Computed values

crystal; case; method; remark; initial-state Zn 1s binding-energy shift (relative to its element's mean in the defect-free film) [eV]; initial-state Zn 1s binding-energy shift (relative to the same atom without the defect) [eV]
non-crystalline InGaZnO4 formed by cooling at 270 kelvin per picosecond; "Zn atom (bonded to 4 O; 2.55 Å from the defect) at interstitial H (charge +1; as a hydroxyl; nearest metals Ga at 2.4 Å, Zn at 2.6 Å, Ga at 2.6 Å, In at 2.7 Å and In at 2.7 Å)"; DFT-r2SCAN; "not checked against measurements; a learned potential made the glass; without the cell's charged background, about 0.2 eV higher per unit of positive charge; with the core hole its sign may differ"; 0.38; 0.32